First-principles data

- CdSn3Se4 (P4/mmm): DFT (r2SCAN) (remark: without LO-TO splitting) ω_max(Γ) 148 cm^-1
- Zr3ScCd4 (I4mm), on the lattice of Zr3ScAu4: MACE-MPA-0 (machine-learned potential) (remark: without LO-TO splitting) ω_max(Γ) 217 cm^-1
- Zr6Nb (R-3): DFT (r2SCAN) (remark: without LO-TO splitting) ω_max(Γ) 166 cm^-1
- Ti2RhPtGa2 (P-6m2), +2.4% biaxial strain in the (0001) plane: hybrid DFT (HSE06) (remark: without LO-TO splitting) ω_max(Γ) 310 cm^-1
- NbAu5 (Cmmm), -0.8% uniaxial strain along [001]: DFT-PBEsol (remark: without LO-TO splitting) ω_max(Γ) 171 cm^-1
- orthorhombic CsPbBr3, +1.6% uniaxial strain along [001]: DFT-PBEsol (remark: without LO-TO splitting) ω_max(Γ) 144 cm^-1
- ordered Zn0.5Hg0.5Se (Cm), -1% uniaxial strain along [001]: DFT-PBEsol (remark: without LO-TO splitting) ω_max(Γ) 211 cm^-1
- BSb (P4_2/mnm): HISS (remark: without LO-TO splitting) ω_max(Γ) 710 cm^-1
- IrRhCuSi (F-43m): hybrid DFT (HSE06) (remark: without LO-TO splitting) ω_max(Γ) 269 cm^-1
- MnNi7 (Fm-3m), -1.5% biaxial strain in the (001) plane: DFT-PBEsol (remark: without LO-TO splitting) ω_max(Γ) 321 cm^-1
- NaBiSe2 (R-3m): DFT (r2SCAN) (remark: without LO-TO splitting) ω_max(Γ) 169 cm^-1
- HfRuI6 (P-31m), -0.75% biaxial strain in the (0001) plane: HSE06+D3 (remark: without LO-TO splitting) ω_max(Γ) 208 cm^-1